InGaTe2, free-standing 2D crystal, double layer, interlayer rotation 180°, Te–Te eclipsed across the interface; PET-MAD-S 1.6+D3(BJ) (machine-learned potential); bilayer E_bind per unit area 0.152 J/m2
SiSSe, free-standing 2D crystal, bilayer, parallel stacking, Se over Se; PET-OMAD-S+D3(BJ) (machine-learned potential); bilayer E_bind per unit area 0.512 J/m2
LaLuGeI2, free-standing 2D crystal, bilayer, 180° twist, I on top of Ge; PET-OMAD-S+D3(BJ) (machine-learned potential); bilayer E_bind per unit area 0.418 J/m2
SbGaSe2S, free-standing 2D crystal, bilayer, parallel stacking, Se over Se; PBE+D3 (remark: doubtful: it includes the strain energy of another functional's geometry); bilayer E_bind per unit area 0.301 J/m2
VS2 (vanadium disulfide), free-standing 2D crystal, bilayer, 180° twist, S on top of V; LDA (remark: doubtful); bilayer E_bind per unit area 0.398 J/m2
GeBrI, free-standing 2D crystal, bilayer, 180° twist, I on top of Br; LDA; bilayer E_bind per unit area 0.075 J/m2
GeSe (germanium selenide), free-standing 2D crystal, bilayer, parallel stacking, Ge over Ge; LDA; bilayer E_bind per unit area 0.211 J/m2
Cd2PCl, free-standing 2D crystal, double layer, interlayer rotation 180°, Cd–Cd eclipsed across the interface; SevenNet-0+D3(BJ) (machine-learned potential); bilayer E_bind per unit area 0.170 J/m2